Calculated properties

In experiments on InN (P63mc), the band gap is 0.7 eV (300 K, direct) and the band gap is 0.68 eV (300 K, direct). Calculations on wurtzite InN with HSE06 yield a calculated min. direct gap of 0.67 eV and a calculated band gap including spin-orbit coupling of 0.67 eV.
With r2SCAN+U, we obtain for monoclinic VBO₄ [P2/c] a calculated min. direct gap of 3.43 eV.